K4NiO4 in I-4; r2SCAN; average volume per atom: 19.6 Å^3/atom
PbSe in P63/mmc; HSE06; theoretical band gap: 1.62 eV; vs measured: PbSe (Fm-3m): band gap 0.28 eV (direct)
H30Si14C6O25 in P-6; r2SCAN+rVV10; enthalpy of formation: -1.60 eV atom⁻¹
beryllium oxide BeO in Pbam, orthorhombic; r2SCAN; bulk elastic modulus: 217 GPa; vs measured: BeO (P63mc): bulk modulus 214 GPa (ultrasonics)
FeVO3 in Pnma; r2SCAN+rVV10; crystal density: 5.04 g/cm³; energy above the convex hull of competing phases: 56 meV/atom; E_coh: 5.86 eV atom⁻¹; density of states at the Fermi energy: 0.35 per eV per atom
potassium scandium chromium fluoride K4ScCr2F12 in Fdd2, orthorhombic; r2SCAN+U; maximum altermagnetic splitting ΔE_max: 0.26 eV; avg. altermagnetic splitting ΔE_avg: 0.101 eV
actinium manganese palladium oxide Ac2MnPdO6 in P2_1/c, monoclinic; r2SCAN+U; net spin moment: 0.00 μ_B/atom
cesium copper oxide Cs6Cu4O9 in Cm, monoclinic; r2SCAN; net spin moment: 0.00 μ_B/atom
ScAuGa intermetallic in P-62m, hexagonal; r2SCAN; average volume per atom: 18.2 Å^3/atom
lead tungsten technetium oxide Pb3W2Tc2O13 in Fmm2, orthorhombic; r2SCAN+U; net spin moment: 0.00 μ_B/atom
MnPdC in R3m; r2SCAN; average volume per atom: 11.5 Å^3/atom
ReSiO4 in Cmcm, orthorhombic; r2SCAN; maximum on-site magnetic moment: 1.35 μB; volume magnetization μ_0M: 0.00 T
Pb2As2O7 in C2, monoclinic; r2SCAN; crystal density: 6.18 g/cm³; energy above the convex hull of competing phases: 41 meV/atom; E_coh: 4.23 eV atom⁻¹; vs measured: Pb2As2O7 (phase not stated): density 6.85 g/cm³ (given as specific gravity)
potassium strontium ruthenium oxide KSrRuO4 in Cmcm, orthorhombic; r2SCAN; maximum on-site magnetic moment: 1.34 μB; volume magnetization μ_0M: 0.00 T; energetic preference for ferromagnetism over the lowest-lying alternative ordering: -112 meV per magnetic atom
Y8As3I8 in R-3m; r2SCAN+rVV10; enthalpy of formation: -1.56 eV atom⁻¹
scandium tantalum carbide ScTa3C4 in Pm-3m, cubic; r2SCAN; average volume per atom: 11.3 Å^3/atom
Cs4BiSbCl12 in R-3m; HSE06; theoretical band gap: 0.76 eV
MnNi2Pt intermetallic in P4/mmm, tetragonal; r2SCAN; enthalpy of formation: -0.36 eV atom⁻¹
Ca2LaH7 in Immm; r2SCAN; enthalpy of formation: -0.62 eV atom⁻¹
manganese cobalt carbide Mn3CoC in Pm-3m, cubic; r2SCAN; average volume per atom: 11.9 Å^3/atom
V4CN3 in Pm-3m, cubic; r2SCAN; average volume per atom: 8.9 Å^3/atom
CuCr2TeS2Cl in P41; r2SCAN; average volume per atom: 20.1 Å^3/atom
lithium vanadium oxide Li2VO3 in P-1, triclinic; r2SCAN+U; enthalpy of formation: -2.46 eV atom⁻¹
yttrium nickel silicide YNiSi in P4/nmm, tetragonal; r2SCAN; crystal density: 5.50 g/cm³; energy above the convex hull of competing phases: 33 meV/atom; E_coh: 5.29 eV atom⁻¹; density of states at the Fermi energy: 0.90 per eV per atom